Calculated properties

r2SCAN+rVV10 gives BiCo₂Hf [Fm-3m] a crystal density of 12.97 g/cm³, a decomposition energy ΔEd (compound minus competing phases) of 290 meV atom⁻¹, an E_coh per atom of 4.77 eV/atom and a density of states at the Fermi level of 0.42 per eV per atom. r²SCAN gives GeNb₈ [Fmmm] a bulk modulus B of 175 GPa. r2SCAN+rVV10 gives Lu2SnO4 [Immm] a cell volume per atom of 14.9 Å³ per atom. r²SCAN predicts that Co₃NiSn₂ [P-3] has a crystal density of 8.47 g/cm³, a decomposition energy ΔEd (compound minus competing phases) of 45 meV atom⁻¹, an E_coh per atom of 4.25 eV/atom and a density of states at the Fermi level of 0.53 per eV per atom. r²SCAN predicts that Ge₂O₅W [Cc] has a calculated bandgap energy of 1.00 eV. r2SCAN+U predicts that Ho2CrO5 [Pnma] has a decomposition energy ΔEd (compound minus competing phases) of 22 meV atom⁻¹. r²SCAN predicts that InOTi [Pmmn] has a formation enthalpy of -1.68 eV/atom. r²SCAN predicts that Rb2K2ZrPo4 [P-42c] has a cell volume per atom of 47.6 Å³ per atom. r²SCAN predicts that AlMn₃Ti₂ [Cmcm] has a cell volume per atom of 14.8 Å³ per atom. r²SCAN gives the (211) surface of MnFe2 [Fd-3m] a γ_surf of 2.13 J m-2. r2SCAN+rVV10 gives As₃Au₅Ge₂ [P1] a cell volume per atom of 20.4 Å³ per atom. r²SCAN gives half-Heusler RuTeZr a crystal density of 8.47 g/cm³. r²SCAN predicts that FeSi₂Y [Cmcm] has a lowest zone-centre optical mode frequency of 86 cm^-1 and a frequency of the highest optical mode at q = 0 neglecting LO–TO splitting of 448 cm^-1. r²SCAN gives the (010) face of C₅TaW₄ [Amm2] a γ_surf of 3.66 J m-2. r²SCAN gives AlCl₃Cs [R-3m] a cell volume per atom of 36.4 Å³ per atom. r²SCAN predicts that hexagonal Gd2O3 [P-3m1] has a net magnetic moment μ of 0.00 μ_B/atom. r²SCAN predicts that the (114) face of GaIr₃Mn₄ [I-4m2] has a vacuum work function of 4.75 eV. r2SCAN+rVV10 gives GaInPb₂Te₅ [Cm] a crystal density of 6.28 g/cm³ and an E_coh per atom of 3.04 eV/atom. r²SCAN gives Bi₆O₁₂Ru [P-1] a formation enthalpy of -1.21 eV/atom. r²SCAN predicts that CaFe₂N₃Sc [Pmmn] has a largest site-resolved magnetic moment of 2.75 Bohr magnetons, a saturation magnetisation μ_0M_s of 0.00 T and a lowest energy among non-FM spin configurations, referenced to FM of -279 meV per magnetic atom. r2SCAN+rVV10 predicts that MgP₄Pd₅ [Pnnm] has a crystal density of 7.24 g/cm³, a decomposition energy ΔEd (compound minus competing phases) of 113 meV atom⁻¹, an E_coh per atom of 4.29 eV/atom and a density of states at the Fermi level of 0.27 per eV per atom. r2SCAN+U predicts that CrMoO4 [Cmmm] has a bulk modulus B of 240 GPa. r²SCAN gives BaMn₃S₄ [Ama2] a largest site-resolved magnetic moment of 4.12 Bohr magnetons, a saturation magnetisation μ_0M_s of 0.00 T and a lowest energy among non-FM spin configurations, referenced to FM of -206 meV per magnetic atom. r2SCAN+rVV10 gives NiAuTe [I4/mmm] a cell volume per atom of 19.0 Å³ per atom.